DFT results

Formula, Symmetry, System, Method, Remark, Result
CaIrPtSi₂, "P4/nmm, no. 129", -, HSE06, doubtful: it includes the strain energy of another functional's geometry, formation energy per atom -1.05 eV per atom
α-strontium cyanamide, "Pnma, no. 62", "Ba dopant on a Sr site, 1 in 8", PET-MAD-S 1.6 (machine-learned potential), -, substitutional energy 0.19 eV
WRu₆Al₅(010) surface, "Cmmm, no. 65", 6.3 Å film, r2SCAN+SOC, -, "near-Fermi-level density of states (DOS, window half-width ≈ 0.2 eV) 0.626 states/eV per atom"
Zr₂TiNbN₄, "P4mm, no. 99", "neutral N vacancy (next to 1 Ti and 5 Zr), 32-atom cell, from the pure elements", r2SCAN+SOC, -, E_form 3.58 eV
Cs₄LiAg₃Ti₂Te₈, "C2, no. 5", -, PET-MAD-S 1.6 (machine-learned potential), -, shear modulus (VRH average) 9.27 GPa; polycrystalline Young's modulus (Hill) 23.76 GPa; Γ-point frequency of the computational cell's topmost phonon branch 338.3 cm-1; ΔH_mix relative to Cs₂Li₂TiTe₄ (C222) and Cs₂Ag₂TiTe₄ (C222) -2.723 meV atom⁻¹; Hill-averaged Poisson ratio 0.282; vL (polycrystal) 2.459 km/s
Na₃Tl₂Br₅, "C2/m, no. 12", "neutral Br vacancy (4-fold site), 30-atom cell", r2SCAN+rVV10, -, M_tot per cell 1 Bohr magnetons; largest on-site spin moment 0.137 Bohr magnetons
Zn4SnSi3P8, C2, -, HSE06, -, hole effective mass (harmonic mean over directions) 0.337 m0; ΔH_mix relative to ZnSnP₂ (I-42d) and ZnSiP₂ (I-42d) 13.88 meV atom⁻¹
MgIrP(010) surface, "P2₁/c, no. 14", 7.7 Å film, r2SCAN+SOC, -, vacuum work function 4.29 eV
Hf2RhZn, P4/mmm, -, HSE06, doubtful: it includes the strain energy of another functional's geometry, formation energy per atom -0.58 eV per atom
Ni2HfGe2, P4/nmm, "(100) surface, 7.5 Å film", r²SCAN, -, vacuum work function 4.33 eV
CdHg₂Se₂Te(100) surface, "Cmc2₁, no. 36", 13.2 Å film, HISS, -, ionization potential (IP) 6.07 eV
Ca₅Zn₄Ge, -, "(110)-oriented film, about 10 Å thick (on the ordered crystal's own axes), with Sr for the outermost Ca", HSE06, -, vacuum work function 2.75 eV
Mg₁₄InSn, "P4/mmm, no. 123", "Ag dopant on a Mg site (site 2 of 5), 1 in 28", r²SCAN, -, "near-Fermi-level density of states (DOS, window half-width ≈ 0.4 eV) 0.365 states/eV per atom"
C14 TaCo₂, "P6₃/mmc, no. 194", "Hf dopant on a Co site (site 1 of 2), 1 in 24", PBEsol, -, "near-Fermi-level density of states (DOS, window half-width ≈ 0.4 eV) 1.335 states/eV per atom; spin polarization near EF -4.48 %; largest on-site spin moment 0.731 Bohr magnetons"
BaTiN₂, "P4/nmm, no. 129", "neutral H interstitial, 32-atom cell", PBEsol, -, calculated largest eigenvalue gap in the neighborhood of the Fermi level 0.510 eV; calculated highest occupied to lowest unoccupied eigenvalue gap 0.000 eV
Pd₄CuIn(010) surface, "C2/m, no. 12", 7.6 Å film, PBEsol, -, surface energy σ 1.72 J m⁻²